DFT results

We ran PBEsol0 on LaGd3O6 (No. 6) and found that its calculated largest gap near EF is 5.943 eV, its calculated HOMO-LUMO gap is 5.943 eV and its largest local spin magnetic moment μ_spin is 6.860 μ_B.